compound	system	functional	remark	result
Si-Si bond-breaking attack of OH⁻(aq) on the SiF3-SiH3 cluster model of silicon	extra explicit waters: 3, etchant: 1 M, mechanism: associative, path: alternative to the lowest found	PBE0-D3(BJ)/SMD//B3LYP-D4	this method missed its lab check; rough, as a constrained structure stands in for a saddle	Gibbs free energy barrier at 25 °C (largest rise from the reactants or any preceding minimum) 76.7 kJ mol⁻¹
breaking of the Ta-O bond in a cluster model of Ta2O5, TaO(OH)2-OTaO(OH)2, on reaction with HBr in the aqueous phase	3 extra explicit H2O, [preassociated etchant] = 1 M, via initial coordination of the entering group to the metal	ωB97M-V/SMD//B3LYP-D4	this method missed its lab check; the metal has fewer neighbors than in many solids, so may react far more easily than its film; the metal may hold too few waters; ωB97M-V's barriers on metals are below measured ones; forms with a further bridge, which can be much lower, were left out	ΔG‡ at 25 °C (maximum rise in G from the reactants or any prior on- or off-path minimum) 60.9 kJ mol⁻¹; log10 of the Eyring rate constant per bond (s⁻¹) at 25 °C and 1 M preassociated etchant 2.1
aqueous oxidation of the Si-Si bond of SiH-Si across the dimer of a nine-atom cage cut from Si(100) and capped with H (a cluster model of silicon) by H2O2	reactants plus 3 explicit H2O, etchant conc. 1 M, multistep oxidative route	r²SCAN-D4/SMD//B3LYP-D4	this method missed its lab check	Gibbs free energy barrier at 25 °C (largest rise from the reactants or any preceding minimum) 93.2 kJ mol⁻¹; per-bond log10 TST rate (rate in s⁻¹) for 1 M etchant at T = 25 °C -3.5
aqueous cleavage of the Si-O bond of SiH2(OH)-OSiH3 (a cluster model of hydrogen silsesquioxane) by water (helped by H3PO4)	explicit solvation by 3 further H2O, 1 mol dm⁻³ etchant, by an associative mechanism	ωB97M-V/SMD//B3LYP-D4	this method missed its lab check	Gibbs free energy barrier at 25 °C (largest rise from the reactants or any preceding minimum) 78.8 kJ mol⁻¹; per-bond log10 TST rate (rate in s⁻¹) for 1 M etchant at T = 25 °C -1.0; log10 of the dilute-limit bimolecular TST rate constant per bond in M⁻¹ s⁻¹ at 25 °C -1.0
reaction of H2O2 with Si(OH)F2–OSiH3 (model compound for SiO2) in water that cleaves the Si–O linkage but not the reagent's O–O bond	extra explicit waters: 3, etchant: 1 M, mechanism: associative, path: alternative to the lowest found	r²SCAN-D4/SMD//B3LYP-D4	this method missed its lab check	Gibbs free energy barrier at 25 °C (largest rise from the reactants or any preceding minimum) 63.9 kJ mol⁻¹
Si–H bond scission by OH⁻(aq) in the SiGe model cluster Si(GeH3)F2–H	extra explicit waters: 3, etchant: 1 M, mechanism: associative, path: alternative to the lowest found	LC-ωPBE-D3(BJ)/SMD//B3LYP-D4	this method missed its lab check; rough, as a constrained structure stands in for a saddle	Gibbs free energy barrier at 25 °C (largest rise from the reactants or any preceding minimum) 88.9 kJ mol⁻¹
the aqueous cleavage of the Si-N bond of SiH-NH at a corner of the cage Si4(NH)6, whose other corners bear H (a cluster model of silicon nitride) by water (helped by H3PO4)	3 further explicit waters, etchant at 1 mol/L, associative path	ωB97M-V/C-PCM//B3LYP-D4	this method missed its lab check; rough, as its top isn't a saddle; ωB97M-V's Si-N barriers are far below those from measured etch rates	Gibbs free energy barrier at 25 °C (largest rise from the reactants or any preceding minimum) 25.5 kJ mol⁻¹; per-bond log10 TST rate (rate in s⁻¹) for 1 M etchant at T = 25 °C 8.3
Si–O bond cleavage in Si(OSiH3)3-OH (a cluster model of SiO2) by H2F3⁻ in aqueous solution	extra explicit waters: 3, etchant: 1 M, mechanism: associative, path: alternative to the lowest found	ωB97M-V/C-PCM//B3LYP-D4	this method missed its lab check	Gibbs free energy barrier at 25 °C (largest rise from the reactants or any preceding minimum) 58.5 kJ mol⁻¹